Formula & Symmetry & System & Theory & Remark & Result & experiment \\
\hline
TiO$_{2}$ (anatase, 16 f.u.) with 4 of the Ti sites occupied by Al and 2 of the O sites vacant & - & lowest-energy configuration found, relaxed to zero stress, space group P$\bar{1}$ & PBEsol & not checked against measurements; a lower form of the anatase cell exists & calculated bandgap 2.98 eV & - \\
rutile TiO2 & - & (001) film strained 50% of the way to the lattice of SnO2, space group I-4 & LDA & not checked against measurements; its symmetry isn't settled & calculated bandgap 1.90 eV & - \\
Pca21-phase HfO$_{2}$ doped with 12.5% Gd and 6.25% Si (cation-site basis) and containing 3.12% compensating O vacancies (O-site basis) & - & cell and ions relaxed to zero stress, single Hf$_{26}$Gd$_{4}$Si$_{2}$O$_{62}$ SQS cell & PBEsol & not checked against measurements; the polar phase is strongly distorted; 4f levels left out & calculated bandgap (counting any defect levels) 3.96 eV & - \\
In-substituted Al$_{0.83}$Sc$_{0.17}$N in the layered hexagonal phase, kept flat, with In at 2.08% cation-site occupancy & - & cell and ions relaxed to zero stress, single Al$_{39}$Sc$_{8}$InN$_{48}$ SQS cell & r2SCAN & the same calculation in HSE06 missed its lab check & calculated bandgap (counting any defect levels) 2.63 eV & - \\
anatase-phase TiO$_{2}$ & - & I41/amd film in (101) orientation, strained 0% along both in-plane directions & PBEsol & not checked against measurements & calculated bandgap 2.14 eV & - \\
wurtzite AlN alloyed with Er at 8.33% of the cation sites & - & cell and ions relaxed to zero stress, single Al$_{44}$Er$_{4}$N$_{48}$ SQS cell & HSE06 on r2SCAN+rVV10 geometries & this method missed its lab check; 4f levels left out & calculated bandgap (counting any defect levels) 5.03 eV & - \\
tetragonal P42/nmc HfO$_{2}$ with Ca substituting 3.12% of the cation sites and charge-compensating vacancies on 1.56% of the O sites & - & -3% biaxial strain relative to the polar phase's (111) plane, lowest-energy orientation for this phase, one Hf$_{31}$CaO$_{63}$ SQS cell & r2SCAN & not checked against measurements; the tetragonal cell is distorted, and is tetragonal only on average & calculated bandgap (counting any defect levels) 4.44 eV & - \\
oxygen-deficient antipolar Pbca HfO$_{2}$ with cation fractions of 12.5% Gd and 6.25% Ti compensated by vacancies at 3.12% of the oxygen positions & - & cell and ions relaxed to zero stress, single Hf$_{26}$Gd$_{4}$Ti$_{2}$O$_{62}$ SQS cell & HSE06 on r2SCAN+rVV10 geometries & not checked against measurements; 4f levels left out & calculated bandgap (counting any defect levels) 4.79 eV & - \\
wurtzite Al$_{0.67}$Sc$_{0.33}$N alloyed with Lu at 8.33% of the cation sites & - & cell and ions relaxed to zero stress, single Al$_{28}$Sc$_{16}$Lu$_{4}$N$_{48}$ SQS cell & r2SCAN+rVV10 & the same calculation in HSE06 missed its lab check & calculated bandgap (counting any defect levels) 3.59 eV & - \\
rock-salt ZnO & Fm-3m & - & HSE06 on r2SCAN+rVV10 geometries & - & calculated bandgap 2.78 eV & ZnO (phase not stated): band gap 3.37 eV (intrinsic ZnO) \\
rutile-type TiO$_{2}$ with 1 substitutional Ca on the Ti sublattice and 1 vacancy on the O sublattice per 8-formula-unit cell & - & minimum-energy configuration among those examined, no residual stress, sp. gr. Cm & PBEsol & not checked against measurements & calculated bandgap 2.52 eV & - \\
rs-AlN with 4.17 cation% La & - & cell and ions relaxed to zero stress, single Al$_{46}$La$_{2}$N$_{48}$ SQS cell & HSE06 on r2SCAN+rVV10 geometries & this method missed its lab check & calculated bandgap (counting any defect levels) 5.20 eV & - \\
Zr-doped antipolar orthorhombic Pbca HfO$_{2}$ with 50% of the cation sites occupied by Zr & - & cell and ions relaxed to zero stress, single Hf$_{16}$Zr$_{16}$O$_{64}$ SQS cell & HSE06 on r2SCAN+rVV10 geometries & - & calculated bandgap (counting any defect levels) 5.65 eV & - \\
Y-doped t-HfO$_{2}$ (P42/nmc, 12.5% cation substitution, 3.12% of O sites vacant for charge compensation, dopants filling successive cation planes normal to the polar-phase c axis) & - & unstrained Hf$_{28}$Y$_{4}$O$_{62}$ supercell & HSE06 & not checked against measurements; the tetragonal cell is distorted, and is tetragonal only on average & calculated bandgap (counting any defect levels) 5.98 eV & - \\
anatase TiO2 with 1 Al for Ti and 1 interstitial Li in 8 formula units & - & lowest arrangement found, stress-free, space group P222 & HSE06 on r2SCAN+rVV10 geometries & not checked against measurements & calculated bandgap 3.61 eV & - \\
polar orthorhombic (Pca21) Hf0.5Zr0.5O2 with Y on 6.25% of the cation sites and compensating vacancies on 1.56% of the O sites & - & (111) film at -2% biaxial strain, one quasi-random Hf15Zr15Y2O63 cell & HSE06 on r2SCAN+rVV10 geometries & not checked against measurements & calculated bandgap (counting any defect levels) 4.88 eV & - \\
P21/c monoclinic phase of ZrO$_{2}$ with La dopants at 6.25% of cation sites and charge-neutralizing O vacancies at 1.56% of sites & - & +1% biaxial strain relative to the polar phase's (001) plane, lowest-energy orientation for this phase, one Zr$_{30}$La$_{2}$O$_{63}$ SQS cell & HSE06 on r2SCAN+rVV10 geometries & not checked against measurements & calculated bandgap (counting any defect levels) 5.03 eV & - \\
wurtzite Al0.75Sc0.25N with Gd on 4.17% of the cation sites & - & stress-free, one quasi-random Al34Sc12Gd2N48 cell & HSE06 on r2SCAN+rVV10 geometries & this method missed its lab check; 4f levels left out & calculated bandgap (counting any defect levels) 4.61 eV & - \\
3-layer MoS$_{2}$ with AbA BcB AbA stacking & - & stacking sequence read from the bottom up, capital letters denote anions & HSE06 on r2SCAN+rVV10 geometries & not checked against measurements & calculated bandgap 1.58 eV & - \\
zinc blende GaN with Si on 18.8% of the cation sites and compensating vacancies on 6.25% of the cation sites & - & stress-free, one quasi-random Ga36Si9N48 cell & PBEsol & the same calculation in HSE06 missed its lab check & calculated bandgap (counting any defect levels) 1.15 eV & - \\
orthorhombic Pca2₁ HfO$_{2}$ & - & (001) film, equibiaxial strain -2% (tensile positive) & G0W0@r2SCAN on r2SCAN+rVV10 geometries & not checked against measurements & calculated bandgap 6.52 eV & - \\
tetragonal P42/nmc ZrO$_{2}$ with Nd substituting 18.8% of the cation sites and charge-compensating vacancies on 4.69% of the O sites & - & cell and ions relaxed to zero stress, single Zr$_{26}$Nd$_{6}$O$_{61}$ SQS cell & HSE06 & not checked against measurements; the tetragonal cell is distorted, and is tetragonal only on average; nearer to cubic than to tetragonal; 4f levels left out & calculated bandgap (counting any defect levels) 5.33 eV & - \\
polar o-ZrO$_{2}$ with 6.25% of the cations replaced by Y and 1.56% of the O sites left vacant as compensation & - & film orientation (111), biaxial strain +2%, one Zr$_{30}$Y$_{2}$O$_{63}$ SQS, switching path: uniform, via Pbcm, oxygen through the cation planes & HSE06 on r2SCAN+rVV10 geometries & - & calculated bandgap (at the transition state) 4.79 eV & - \\
wurtzite AlN alloyed with La at 16.7% of the cation sites & - & (0001) film, 0% biaxial strain, one Al$_{40}$La$_{8}$N$_{48}$ SQS & HSE06 on r2SCAN+rVV10 geometries & this method missed its lab check & calculated bandgap (counting any defect levels) 3.62 eV & - \\